We ran DFT-LDA on the scandium indium nitride Sc₂InN₃ (I4/mmm, no. 139) and found that its lattice constant a is 3.166 Å, its lattice constant c is 13.53 Å, its density is 6.045 g/cm³, its mean distance to the nearest neighbour is 2.191 Å and its shortest distance between two atoms is 2.168 Å. When a (100)-oriented surface of tungsten molybdenum silicide W₂MoSi₆ (C2/m, no. 12) (11.8-Å-thick slab) is calculated with rev-vdW-DF2, the work function is 5.0 eV. We ran r²SCAN+D3(BJ) on a sheet of BiSbTe₃ (R3m, no. 160) (1-layer) and found that its cleavage energy is 0.3 J/m2. We ran PET-OMat-S (machine-learned potential) on the (001) surface of Zr2GeSi3 (C2/m) (14.9 Å film) and found that its surface energy is 1.4 J/m2. We ran MACE-MPA-0 (machine-learned potential) on a V_{N} (q = 0) center (next to 1 Ge and 3 Si) in GeSi₅N₈ (R-3m, no. 166) (28-atom cell, μ_i = μ_i(pure element)) and found that its formation energy is 4.1 eV. We ran r2SCAN meta-GGA on a (111)-oriented surface of L12 LaPd₃ (Pm-3m, no. 221) (7.2-Å-thick slab) (remark: doubtful: it includes the strain energy of another functional's geometry) and found that its surface energy is 1.2 J/m2. We ran DFT (PBE) on Zr substituting for Ti in TiSiC2 (R3m) (under -1% of biaxial strain in the (0001) plane (on the ordered crystal's own axes), 1 in 16) and found that its calculated widest gap near the Fermi level is 1.200 eV and its calculated gap between filled and empty levels is 1.200 eV. We ran WC on the calcium cobalt nickel arsenide CaCoNiAs₂ (I-4m2, no. 119) and found that its magnetic moment is 0.2 μB/atom.